CO2 on Si-terminated NiSi2(111) with a preadsorbed CO density of 7.8 × 10¹⁴ cm⁻² (A = 1.15 nm²) was studied in rev-vdW-DF2 (remark: the surface itself rearranges; the layer rearranges into a lower form than its reference; the layer has a lower arrangement that the search missed; the layer is metastable), where its closest C(ads)–Si(surf) contact equals 1.96 Å, its closest O(ads)–Si(surf) contact equals 1.72 Å and its maximum O-C bond length within the adsorbate equals 1.39 Å.